r2SCAN+SOC run on Tl2HgSiTe4 in I-42m finished: r2SCAN gap with SOC = 0.55 eV
r2SCAN+SOC run on HgSiPH in P3m1, No. 156 finished: r2SCAN gap with SOC = 1.23 eV
r2SCAN+SOC run on NaPb2BiBr8 in P2/m finished: r2SCAN gap with SOC = 1.88 eV
r2SCAN+SOC run on aluminum orthotantalate in C2/m, No. 12 finished: r2SCAN gap with SOC = 4.66 eV
r2SCAN+SOC run on SrGeN2 in P21/c finished: r2SCAN gap with SOC = 3.21 eV
r2SCAN+SOC run on RbKTe in Pnma finished: r2SCAN gap with SOC = 2.36 eV
r2SCAN+SOC run on barium calcium tantalate in P-3m1, No. 164 finished: r2SCAN gap with SOC = 3.78 eV
r2SCAN+SOC run on indium oxide fluoride in Pmmn, No. 59 finished: r2SCAN gap with SOC = 2.13 eV
r2SCAN+SOC run on In2AlSb3 in I-4m2 finished: r2SCAN gap with SOC = 0.49 eV
r2SCAN+SOC run on BaZn(CO₃)₂ in R-3, No. 148 finished: r2SCAN gap with SOC = 4.54 eV
r2SCAN+SOC run on AuIrS₂ in R-3m, No. 166 finished: r2SCAN gap with SOC = 1.31 eV
r2SCAN+SOC run on CaGeTe2 in P4/mmm finished: r2SCAN gap with SOC = 0.64 eV
r2SCAN+SOC run on LiPbP₃O₉ in P-1, No. 2 finished: r2SCAN gap with SOC = 4.76 eV
r2SCAN+SOC run on K₂UO₂I₄ in C2/m, No. 12 finished: r2SCAN gap with SOC = 1.26 eV
r2SCAN+SOC run on RbK₂LiH₄ in Cmcm, No. 63 finished: r2SCAN gap with SOC = 3.77 eV
r2SCAN+SOC run on RaCa₂As₂ in P-3m1, No. 164 finished: r2SCAN gap with SOC = 1.73 eV